First-principles data

α-quartz SiO2 (space group P3221), sodium–boron defect pair (Na_i–B_Si), C1-symmetric defect with net charge +1
functional: DFT (r2SCAN)
average B–O bond length over 3 bonds to the defect B: 1.369 Å
net spin magnetic moment: 1 Bohr magnetons